{"compound": "ferrite (Fe)", "system": "substitutional Zn dopant, 6.25% Zn doping", "method": "DFT (r2SCAN)", "average DOS within approximately ±0.4 eV of the Fermi level [states/eV per atom]": 0.691, "DOS spin polarization near EF [%]": -56.31, "cell spin magnetic moment [Bohr magnetons]": 39.19, "maximum site-projected spin moment [Bohr magnetons]": 2.735}
{"compound": "ZrTiB₄", "space_group": "Immm", "method": "DFT (PBE)", "average DOS within approximately ±0.4 eV of the Fermi level [states/eV per atom]": 0.123, "free-carrier plasma energy averaged over all directions [eV]": 3.967, "orientation-averaged ρλ product [10⁻¹⁶ Ω m²]": 22.60, "E_mix (ref. TiB₂ and ZrB₂, both P6/mmm) [meV/atom]": 45.09}
{"compound": "MoVS₂Se₂", "space_group": "P6̄m2", "method": "DFT (LDA)", "average DOS within approximately ±0.4 eV of the Fermi level [states/eV per atom]": 0.465, "maximum site-projected spin moment [Bohr magnetons]": 0.000}
{"compound": "rock-salt InN", "method": "DFT (LDA)", "remark": "doubtful", "average DOS within approximately ±0.4 eV of the Fermi level [states/eV per atom]": 0.041}